With HSE06+D3(BJ), we obtain for monoclinic zirconium triselenide (space group P21/m) a calculated maximum gap around the Fermi energy of 1.051 eV and a calculated ε(lowest unoccupied) − ε(highest occupied) of 1.051 eV. As measured, it has an optical gap of 1.2 eV (ZrSe3 type, optical absorption).

With r2SCAN, we obtain for monoclinic Nb5GaSn2 (space group C2/c) an a of 11.85 Å, a b lattice parameter of 10.68 Å, a unit-cell edge length c of 5.153 Å, a calculated density of 8.729 g/cc, a mean nearest-neighbor separation of 2.730 Å and a β (conventional cell) of 115.8 °.

With PBEsol, we obtain for the tetragonal BeAg2SnS4(100) surface (space group I-4) (film thickness 11.3 Å) an EA of 4.13 eV.

Calculations on the rhombohedral Ba2MgAu(11-20) surface (space group R3m) (film thickness 19.0 Å) with HISS (remark: doubtful: it includes the strain energy of another functional's geometry) yield a surface energy of 0.43 J/m2.

Calculations on a neutral vacant F site in cubic FeNbF6 (space group Fm-3m) (periodic cell with 32 atoms) with HSE06 yield a total spin magnetic moment of the cell of 11 μ_B and a highest spin magnetic moment among all atomic sites of 3.758 μ_B.

With PBEsol, we obtain for MoPt3Cu2 (space group P4/mmm) a heat of formation of -0.24 eV per atom.

Calculations on As substituting for P in AgZrPO5 (space group C2/c) (1 in 4) with rSCAN (remark: doubtful: it includes the strain energy of another functional's geometry) yield a substitution energy of 4.08 eV.

With HISS, we obtain for the tetragonal HfNi8(110) surface (space group I4/mmm) (film thickness 10.7 Å) a net magnetic moment μ of 0.58 Bohr magnetons per atom.

With r2SCAN+D3(BJ), we obtain for trigonal NbWV2S8 (space group P3m1) an average DOS within approximately ±0.4 eV of the Fermi level of 0.254 states/eV per atom, a spin polarisation in the vicinity of the Fermi level of -40.84 % and a highest spin magnetic moment among all atomic sites of 0.976 μ_B.

With BEEF-vdW, we obtain for La replacing Ba in orthorhombic Ba2Ag3GaAl4 (space group C222) (substitution level 1/6) an average DOS within approximately ±0.4 eV of the Fermi level of 0.562 states/eV per atom.

With PBEsol, we obtain for a neutral Sc-on-Al antisite (next to 2 Al, 4 Fe and 6 Sc) in orthorhombic ScFeAl (space group Amm2) (supercell size: 36 atoms, reference: pure elements) a defect formation enthalpy ΔHf of 1.33 eV.

Calculations on a neutral Pt-on-Fe antisite in tetragonal FePt4Ni3 (space group I4/mmm) (periodic cell with 32 atoms) with SOGGA yield an average DOS within approximately ±0.4 eV of the Fermi level of 1.286 states/eV per atom, a spin polarisation in the vicinity of the Fermi level of -31.39 %, a total spin magnetic moment of the cell of 23.32 μ_B and a highest spin magnetic moment among all atomic sites of 3.123 μ_B.

Calculations on a neutral vacant Pb site (site 4 of 4) in triclinic Pb4Sn2Se3Te3 (space group P1) (supercell size: 24 atoms, reference: pure elements) with PBEsol yield a defect formation enthalpy ΔHf of 1.47 eV.

Calculations on Si replacing Al (14-fold site) in tetragonal ScTiNi4Al2 (space group P4/mmm) (substitution level 1/8) with r2SCAN+SOC yield an average DOS within approximately ±0.4 eV of the Fermi level of 0.635 states/eV per atom.

Calculations on TiRu4Si2Ge (space group Pmmm) with r2SCAN yield a heat of formation of -0.64 eV per atom.

Calculations on the monoclinic In3GaAl2N6(100) surface (space group C2) (film thickness 14.9 Å) with MS0 yield an EA of 4.19 eV.

With PBEsol, we obtain for the (11-20) surface of CoNiCu2 (space group P-6m2) (6.2 Å film) a net magnetic moment μ of 0.53 Bohr magnetons per atom.

With SOGGA11, we obtain for Cu replacing Mn in cubic V6MnIn (space group Pm-3) (substitution level 1/4) an average DOS within approximately ±0.4 eV of the Fermi level of 1.099 states/eV per atom.

Calculations on Li substituting for Cd in CdSe (space group Fm-3m) (1 in 16) with r2SCAN yield a substitution energy of -0.43 eV.

With HSE06, we obtain for tetragonal NiCu4 (space group I4/mmm) an average DOS within approximately ±0.4 eV of the Fermi level of 0.325 states/eV per atom.

Calculations on Sb replacing Sn in monoclinic Pd6SnBi2 (space group Cm) (substitution level 1/4) with HSE06 (remark: doubtful) yield a substitution energy of 0.39 eV.

Calculations on MgCdZn2Te4 (space group Fmm2) with B1WC yield a calculated band-gap energy of 2.10 eV.

With PBEsol, we obtain for the tetragonal U2Co2Al(100) surface (space group P4/mbm) (film thickness 3.5 Å) a mean nearest-neighbor separation of 2.388 Å, a distance between the top and bottom atomic planes of the slab of 1.858 Å and a smallest interatomic separation of 2.369 Å.

Calculations on a neutral In-on-P antisite (next to 3 Al and 1 In) in InAl3P2Sb2 (space group P3m1) (32-atom cell, from the pure elements) with TM (remark: doubtful) yield a defect formation enthalpy ΔHf of 2.75 eV.